[DFT (LDA)] monoclinic La₆SiP₂S₃ [C2/m], neutral silicon antisite on the phosphorus site, 36-atom cell, from the pure elements (remark: doubtful: it includes the strain energy of another functional's geometry): defect formation enthalpy ΔHf = 2.06 eV